Calculated properties

Compound & Space group & Theory & Largest spin moment on one atom [μB] \\
\hline
SrNi2Si2O8 & P-3m1 & PBE+U & 2.170 \\